Simulation summary

transition-state theory on r2SCAN+rVV10 (no better than guessing on published processes) gives the initial uptake of tricarbonyl(trimethylenemethane)ruthenium after the inhibitor CF3COOH (100 Pa; a full layer wherever it stays) on TiN(100) (bare) versus OH-terminated a-SiO$_2$ at 4.1 per nm² (precursor at 10 Pa) (remark: this method missed its lab check on sticking probabilities; first steps on ideal surfaces, not a film's selectivity; one patch of a glass that a learned potential made; the limits are for a further step that takes 1 s or no time; the reference surface relaxed to a lower form; the slab has a lower form; this approach missed its lab check on selectivity; uptake on TiN(100) may be too low) a lower limit of the base-10 logarithm of the rate of uptake on TiN(100) relative to that on SiO$_2$ at 250 °C of -51.2 and an upper bound of the log10 uptake-rate ratio of TiN(100) to SiO$_2$ at 250 °C of -49.7.